{"formula": "Ta-W-Mo compound Ta2WMo2", "sg": "Fmmm", "case": "(010)-oriented surface, 9.1 Å film", "xc": "EAM (force field)", "surface energy [J/m2]": 2.2}
{"formula": "monoclinic ZrO2", "sg": "P21/c", "case": "(010) surface, 10.4 Å film", "xc": "rigid-ion Morse (force field)", "surface energy [J/m2]": 3.9, "expt.": "ZrO2 (monoclinic, P21/c): mean surface energy = 1.9 J/m² (surface enthalpy, derived from experimental data)"}
{"formula": "wurtzite HgS(11-20) surface", "case": "6.2 Å film", "xc": "PBEsol", "remark": "doubtful: the cells may differ in a second way, such as a distortion that only some of them made, so their differences needn't come from the stated change", "surface energy [J/m2]": 0.2}
{"formula": "yttrium scandium aluminum oxide Y2ScAlO6", "sg": "P-6m2", "case": "(11-20)-oriented surface, 3.5 Å film", "xc": "MACE-MPA-0 (machine-learned potential)", "surface energy [J/m2]": 0.8}
{"formula": "cubic CdTe(110) surface", "sg": "F-43m", "case": "4.6 Å film", "xc": "PBEsol", "surface energy [J/m2]": 0.2}
{"formula": "rhodium nickel arsenide RhNiAs", "sg": "P4/nmm", "case": "(100)-oriented surface, 3.6 Å film", "xc": "PET-MAD-S 1.6 (machine-learned potential)", "surface energy [J/m2]": 1.5}
{"formula": "tantalum niobium carbide TaNbC2", "sg": "P-6m2", "case": "(11-20)-oriented surface, 7.4 Å film", "xc": "PBEsol", "surface energy [J/m2]": 2.5}
{"formula": "zirconium titanium silicide ZrTiSi2", "sg": "Pmc21", "case": "(010)-oriented surface, 15.5 Å film", "xc": "PBEsol", "remark": "doubtful: it includes the strain energy of another functional's geometry", "surface energy [J/m2]": 2.5}
{"formula": "Ni-Cu compound NiCu2", "sg": "Immm", "case": "(100)-oriented surface, 5.0 Å film", "xc": "r2SCAN", "remark": "doubtful: it includes the strain energy of another functional's geometry", "surface energy [J/m2]": 2.1}
{"formula": "Nb2MoN3", "sg": "Cmcm", "case": "(100) surface, 13.1 Å film", "xc": "LDA", "surface energy [J/m2]": 2.9}
{"formula": "gold gallium telluride AuGaTe2", "sg": "R3m", "case": "(11-20)-oriented surface, 8.9 Å film", "xc": "MACE-MPA-0 (machine-learned potential)", "surface energy [J/m2]": 0.1}
{"formula": "Nb-W-Mo compound NbW2Mo2", "sg": "Cm", "case": "(010)-oriented surface, 9.0 Å film", "xc": "PBE", "surface energy [J/m2]": 2.9}